DFT results

hexagonal boron nitride, hydrogen interstitial neighboring silicon at the boron position, at the measured lattice, charge +1, spin 1/2, about Cs symmetry, nucleus: B with 3 N at 1.44 to 1.45 Å, 3.19 Å from the atom with the most spin, mean of 2 alike
functional: PBEsol on HSE06 geometries
remark: this charge is never the stable one
isotropic hyperfine parameter a for ¹¹B: -1.54 MHz
¹¹B anisotropic hyperfine constant b (A∥ = a + 2b): 1.05 MHz
¹¹B nuclear quadrupole coupling eQV_zz/h: 3.43 MHz
spin density integrated over the atom's Voronoi cell: 0.008 electrons